| crystal | case | method | remark | result |
|---|---|---|---|---|
| adsorbate-free monoclinic HfO2(-111) | one impact of a neutral 25 eV Xe atom, incident along the normal, aimed at a point 0.1 Å from the highest Hf atom, on a line that passes 1.69 Å from O at the top and 0.10 Å from Hf 0.9 Å below the top, slab at 0 K, depths below the host's highest atom, negative above it | r2SCAN molecular dynamics | one trajectory, not a mean | depth of the projectile (at 73.1 fs) -0.87 Å; depth of the projectile (at 107.8 fs) -1.44 Å; depth of the projectile (at 140.1 fs) -2.03 Å; depth of the projectile (at 171.7 fs) -2.62 Å |
| reconstructed F-terminated a-SiO2 surface | one impact of a neutral 50 eV Ar atom, incident at 30° from the normal, on a line that passes 1.24 Å from O 2.6 Å below the top and 1.90 Å from Si 4.0 Å below the top, slab at 0 K, depths below the host's highest atom, negative above it | r2SCAN molecular dynamics | the slab is thin for this impact; one trajectory, not a mean; a learned potential made the glass | depth of the projectile (at 26.2 fs) 1.65 Å; depth of the projectile (at 29.8 fs) 2.09 Å; depth of the projectile (at 45 fs) 3.82 Å; depth of the projectile (at 65.4 fs) 5.97 Å; depth of the projectile (at 94.7 fs) 8.88 Å; depth of the projectile (at 117.7 fs) 11.26 Å |
| Br-passivated 2×1 Si(100) surface with each dimer atom capped by a single Br | one impact of a neutral 25 eV Ar atom, incident along the normal, aimed at a point 0.1 Å from the middle of the widest gap between the top atoms, on a line that passes 1.90 Å from Si 1.2 Å below the top and 0.15 Å from Si 2.5 Å below the top, slab at 0 K, depths below the host's highest atom, negative above it | r2SCAN molecular dynamics | the slab is thin for this impact; one trajectory, not a mean | depth of the projectile (at 37.5 fs) -1.12 Å; depth of the projectile (at 43.6 fs) -0.48 Å; depth of the projectile (at 62.7 fs) 1.15 Å; depth of the projectile (at 75.9 fs) 1.46 Å; depth of the projectile (at 241.4 fs) 2.56 Å; depth of the projectile (at 400 fs) 4.02 Å |
| pristine Mo(110) | one impact of a neutral 25 eV Ne atom, incident along the normal, aimed at a point 0.1 Å from the highest Mo atom, on a line that passes 0.10 Å from Mo at the top and 1.47 Å from Mo 2.1 Å below the top, slab at 0 K, depths below the host's highest atom, negative above it | r2SCAN molecular dynamics | one trajectory, not a mean | depth of the projectile (at 0.8 fs) -3.72 Å; depth of the projectile (at 5 fs) -3.07 Å; depth of the projectile (at 9.3 fs) -2.42 Å; depth of the projectile (at 13.5 fs) -1.77 Å; depth of the projectile (at 18.4 fs) -1.25 Å; depth of the projectile (at 22.1 fs) -1.38 Å |
| pristine Cu(100) | one impact of a neutral 50 eV Ar atom, incident along the normal, on a line that passes 0.95 Å from Cu at the top and 1.75 Å from Cu at the top, slab at 0 K, depths below the host's highest atom, negative above it | r2SCAN molecular dynamics | one trajectory, not a mean | depth of the projectile (at 22.8 fs) -0.66 Å; depth of the projectile (at 29.3 fs) -0.20 Å; depth of the projectile (at 103.9 fs) -0.26 Å; depth of the projectile (at 185.5 fs) -2.01 Å; depth of the projectile (at 242.4 fs) -3.29 Å; depth of the projectile (at 327.8 fs) -5.19 Å |
| W(110) loaded with 14.2 F per nm², starting from the bare surface | one impact of a neutral 15 eV Ar atom, incident along the normal, on a line that passes 1.68 Å from F 1.6 Å above the top and 1.37 Å from F 1.3 Å above the top, slab at 0 K, depths below the host's highest atom, negative above it | r2SCAN molecular dynamics | one trajectory, not a mean | depth of the projectile (at 71.4 fs) -1.61 Å; depth of the projectile (at 87 fs) -2.17 Å; depth of the projectile (at 101.1 fs) -2.80 Å; depth of the projectile (at 114.6 fs) -3.43 Å; depth of the projectile (at 127.9 fs) -4.06 Å |
| β-Si3N4(0001) with 6.0 Si-H and 6.0 NH per nm² | one impact of a neutral 50 eV Ar atom, incident along the normal, on a line that passes 0.10 Å from H 0.6 Å above the top and 0.53 Å from N 0.2 Å below the top, slab at 0 K, depths below the host's highest atom, negative above it | r2SCAN molecular dynamics | one trajectory, not a mean | depth of the projectile (at 0.8 fs) -3.58 Å; depth of the projectile (at 5 fs) -2.93 Å; depth of the projectile (at 9.2 fs) -2.28 Å; depth of the projectile (at 13.4 fs) -1.65 Å; depth of the projectile (at 16.6 fs) -1.22 Å; depth of the projectile (at 18.1 fs) -1.04 Å |
| monolayer of MoS2 | one impact of a neutral 50 eV Ar atom, incident at 75° from the normal, on a line that passes 1.74 Å from S at the top and 1.81 Å from S at the top, slab at 0 K, depths below the host's highest atom, negative above it | r2SCAN molecular dynamics | one trajectory, not a mean | depth of the projectile (at 0.8 fs) -3.49 Å; depth of the projectile (at 5 fs) -3.33 Å; depth of the projectile (at 9.2 fs) -3.16 Å; depth of the projectile (at 13.4 fs) -2.99 Å; depth of the projectile (at 17.6 fs) -2.82 Å; depth of the projectile (at 21.8 fs) -2.66 Å |
| hydroxylated α-Al2O3 (0001) slab with 15.3 bridging OH per square nanometre | one impact of a neutral 50 eV Ar atom, incident along the normal, on a line that passes 1.44 Å from H 0.8 Å above the top and 0.95 Å from O at the top, slab at 0 K, depths below the host's highest atom, negative above it | r2SCAN molecular dynamics | one trajectory, not a mean | depth of the projectile (at 0.8 fs) -3.42 Å; depth of the projectile (at 5 fs) -2.77 Å; depth of the projectile (at 9.2 fs) -2.12 Å; depth of the projectile (at 13.4 fs) -1.49 Å; depth of the projectile (at 17.8 fs) -0.89 Å; depth of the projectile (at 18.7 fs) -0.78 Å |